Calculated properties

When a-Si-Sr-B-O-N (cation ratio Si:Sr:B = 59:34:7, N/(N+O) = 0.14) is calculated with r2SCAN+rVV10 (remark: a learned potential made the glass), the mass density (ρ) is 3.304 g/cm^3, the elastic modulus (E) is 71.517 GPa, the average coordination number of the cations is 4.905, the average nearest-neighbor bond length is 2.098 Å and the energy of formation is -2.822 eV/atom.